Compound; Symmetry; System; Theory; Remark; Result; measured
YInS2; R-3m; -; DFT-r2SCAN; -; hole mass (harmonic mean over directions) 0.313 m_e; -
HfSeS4; P-1; -; HSE06+D3(BJ); -; volume 20.8 Å³/atom; -
Y2Co3Ge; R-3m; -; WC; -; density of states within about 0.4 eV of the Fermi level 1.123 states/eV per atom; -
Rh2Fe3; I4/mmm; -; r2SCAN+rVV10; doubtful: it includes the strain energy of another functional's geometry; energy of formation -0.20 eV/atom; -
MoTiSiGe3; C2; ε_biax = -0.75% in the (010) plane; DFT-HSE06; -; "density of states within about 0.2 eV of the Fermi level 0.223 states/eV per atom; energy relative to the unstrained cell 1.779 meV/atom; mean in-plane stress, positive in tension -2.916 GPa"; -
2H-ZnS; -; -; DD-r2SCANH; -; theoretical smallest direct gap 3.909 eV; band gap 3.91 eV (2H, 2 K, gap at Gamma)
Ba2LaRuO6; P-1; P = 16 GPa; PBEsol+SOC; not the ground state; net moment 0.29 μB/atom; -
CsKAuP; Ama2; fixed RbKAuP cell; DFT-PBEsol; without LO-TO splitting; top optical phonon 322 cm-1; -
LuNi2Ge2; Fmmm; -; DFT-PBEsol; -; "lattice constant a 5.616 Å; lattice constant b 5.600 Å; lattice constant c 9.662 Å; density 9.566 g/cm³; mean distance to the nearest neighbour 2.462 Å; mean distance from Ni to its 4 nearest neighbours 2.314 Å"; -
MgZr3; Cmcm; -; DFT-r2SCAN; -; volume 23.0 Å³/atom; -
AuAgCu; Imm2; -; DFT-PBEsol; -; bulk modulus 149 GPa; -
MgAg2In; Fm-3m; -; TM; -; theoretical band gap 0.00 eV; -
CaO; -; -; HSE06+BSE; -; refractive index at 589 nm with excitons 1.954; refractive index 1.84 (lime, average index)
Ag2HgSnS2TeSe; P1; -; DFT-r2SCAN; -; volume 27.5 Å³/atom; -
TiTaW2Mo4; R-3m; -; DFT-PBEsol; -; "lowest optical phonon at the zone centre (negative if imaginary) 126.9 cm⁻¹; resistivity from phonons at 300 K (in the basal plane) 5.089 μΩ cm; resistivity from phonons at 300 K (along c) 4.927 μΩ cm; electron-phonon coupling constant λ 0.248; electrons' mean free path at 300 K 15.67 nm"; -
InGa2AlSb4; R3m; -; rVV10; -; energy of formation -0.11 eV/atom; -
RbAu; P-6m2; -; DFT (LDA); -; theoretical smallest direct gap 2.054 eV; -
CaZn3SeTe3; R3m; -; DFT-PBEsol; -; energy of formation -0.70 eV/atom; -
In2AlAs3; P3m1; -; DFT-r2SCAN; -; "density 5.023 g/cm³; mean distance to the nearest neighbour 2.545 Å; lattice constant a 4.215 Å; lattice constant c 10.34 Å; mean distance from the As site to its 4 nearest neighbours 2.584 Å"; -
AlNiP; I4/mmm; -; DFT-r2SCAN; -; energy of formation -0.39 eV/atom; -
MgGe2I6; C2/m; -; r2SCAN+rVV10; -; energy of formation -0.88 eV/atom; -
Ti3SnO8; P-43m; -; HSE06+BSE; -; "binding energy of the lowest direct exciton 0.450 eV; energy of the lowest bright exciton 3.635 eV; refractive index at 589 nm with excitons 2.703"; -
Zn3CdO2S2; C2; ε_biax = +3% in the (001) plane; HSE03; -; theoretical band gap 1.81 eV; -
BaLiSi; P63/mmc; -; PET-OMat-S (machine-learned potential); doubtful: it relaxed to a cell whose proportions differ from the given one's by over 8%; energy of formation -0.17 eV/atom; -
HfRuTiSi2; I-4m2; fixed HfRuNiSi2 cell; HISS; -; theoretical band gap 0.00 eV; -
Sr2ZnSe2F2; P-4m2; -; WC; doubtful; hole mass (harmonic mean over directions) 0.695 m_e; -
InAlPSb; P2221; on the lattice of InAlAsSb; DFT-HSE06; -; theoretical band gap 0.80 eV; -
Zr2TaVN4; P3m1; -; MS-B86bl; -; volume 10.8 Å³/atom; -
BaPt3Ag2; P6/mmm; -; DFT-r2SCAN; -; density of states within about 0.2 eV of the Fermi level 0.298 states/eV per atom; -
Pt2NiAl3; R3m; -; DFT-PBEsol; without LO-TO splitting; top optical phonon 326 cm-1; -
BAl3P3Sb; P3m1; -; MACE-MPA-0 (machine-learned potential); -; bulk modulus 79 GPa; -
B2NP; I-42d; ε_biax = -3.6% in the (001) plane; HSE06+BSE; -; refractive index at 589 nm with excitons 2.759; -